Computed values

gallium aluminum phosphide (Ga5AlP6) in C222 / vdW-DF3-opt1 (remark: doubtful: it includes the strain energy of another functional's geometry) / heat of formation: -0.4 eV per atom
LiAlO2 in R-3m / AM05 (remark: doubtful: it includes the strain energy of another functional's geometry) / heat of formation: -2.5 eV per atom; vs experimental value: LiAlO2 (γ, P41212): formation enthalpy = -1188.7 kJ/mol (298.15 K, solution calorimetry)
iron aluminum germanide (Fe4AlGe3) in Im-3m / RPA@PBEsol (remark: doubtful: it includes the strain energy of another functional's geometry) / heat of formation: 0.0 eV per atom
Mo-Rh-Pt compound Mo4Rh3Pt in Fmm2 / rev-vdW-DF2 (remark: doubtful: it includes the strain energy of another functional's geometry) / heat of formation: -0.3 eV per atom
W-Mo-Cr compound WMo2Cr in P4/mmm / DFT-PBEsol / heat of formation: 0.1 eV per atom
ZnGe3O4 in Pmm2 / r²SCAN+rVV10 / heat of formation: -1.1 eV per atom
Ag-In compound Ag2In in C2/c / WC / heat of formation: -0.1 eV per atom
SrGeTe2 in R-3m / DFT (LDA) / heat of formation: -0.8 eV per atom